Simulation summary

r2SCAN+rVV10 predicts that the reaction HfCl3* + F* + SiCl4(g) → HfCl4* + SiFCl3(g) at a top Hf atom (originally bonded to 6 F) on HfF4 (amorphous) (periodic surface cell, 1.39 nm² in area) (remark: not checked against measurements; a state may be metastable; one site of one small amorphous model) has a ligand uptake energy (negative = exothermic) of 0.26 eV. RPBE//r2SCAN+rVV10 gives the reaction InCl3* + N2H4(g) → InCl3(N2H4)* at a top In atom (originally bonded to 5 O) on bare bixbyite In2O3(111) (1.78 nm² cell) (remark: not checked against measurements; a state may be metastable; the last uptake includes an O atom's return to its site) a ligand uptake energy (negative = exothermic) of -1.21 eV.